At the G0W0 from r2SCAN level, Sc₃HfN₄ in I4/mmm, tetragonal shows a lifetime of electrons at 2 eV by G0W0 of 6.5 fs, an inelastic mean free path of electrons at 2 eV by G0W0 of 5.4 nm and an inelastic mean free path of electrons at 5 eV by G0W0 of 0.9 nm. According to Boltzmann equation in PET-MAD, on a structure that the potential relaxed and DFT didn't, ordered K₁.₅Na₀.₅HfO₃ in C2/m, monoclinic (temperature: 300) has a share of the lattice thermal conductivity that is tunnelling between modes at 300 K by the Boltzmann equation in a learned potential of 7.26 %, a share of the heat-carrying phonons' scattering that is by four-phonon collisions at 300 K by the Boltzmann equation in a learned potential of 7.6 %, a free path beyond which half of the heat is carried at 300 K by the Boltzmann equation in a learned potential of 24.5 nm, a lattice thermal conductivity along a at 300 K by the Boltzmann equation in a learned potential of 5.62 W/(m K), a lattice thermal conductivity along b at 300 K by the Boltzmann equation in a learned potential of 4.87 W/(m K) and a lattice thermal conductivity along c at 300 K by the Boltzmann equation in a learned potential of 4.12 W/(m K). According to a photodiode's simulation (drift-diffusion, with HSE06's gap and AMSET on r2SCAN's bands), Ca4MgAl10C10 in C2/m (wavelength: 405, thickness: 400, diameter: 20, bias: 0.8, gap: HSE06, bands: semilocal) has a photodiode bandwidth of 19.07 GHz, a quantum efficiency at 405 nm of 96 %, a bandwidth-efficiency product of 18.34 GHz and a saturation current density of 6745.0 A/cm². At the r2SCAN+rVV10 level, SnAs₂Te₄ in R3̄m, rhombohedral shows a net magnetic moment of 0.00 μB per atom. At the r²SCAN level, L12 CrNi₃ shows a largest atomic moment of 2.56 μB, a magnetisation of 0.59 T, a size of the spin polarisation at Fermi level of 90 % and a lead of parallel spins over the best other order of 23 meV per magnetic atom. At the r2SCAN+rVV10 level, SrThAsP in F4̄3m, cubic (temperature: 300, grain: 50) shows a lattice thermal conductivity in its best direction at 300 K by the Boltzmann equation in r2SCAN of 6.36 W/(m K), a mean lattice thermal conductivity with one isotope of each element at 300 K by the Boltzmann equation in r2SCAN of 6.37 W/(m K), a share of the heat-carrying phonons' scattering that is by four-phonon collisions at 300 K by the Boltzmann equation in r2SCAN of 3.3 %, a free path beyond which half of the heat is carried at 300 K by the Boltzmann equation in r2SCAN of 121.9 nm, a lattice thermal conductivity along a at 300 K by the Boltzmann equation in r2SCAN of 6.36 W/(m K) and a lattice thermal conductivity along b at 300 K by the Boltzmann equation in r2SCAN of 6.36 W/(m K). According to r2SCAN+rVV10, SF₄ in Fdd2, orthorhombic has a volume of 14.5 Å³ per atom. At the HSE06 level, CdIn₃AsSe₄ in P1, triclinic shows a complexity factor of the electrons in HSE06 of 0.9, an electron mass in HSE06, in the lightest direction of 0.13 mₑ, an electron mass in HSE06, in the heaviest direction of 0.14 mₑ, a least vertical distance from the electrons' band to the next, near its edge, in HSE06 of 2.68 eV, an assured complexity factor of the electrons in HSE06 of 0.9 and an assured density-of-states mass of the electrons in HSE06 of 0.13 mₑ.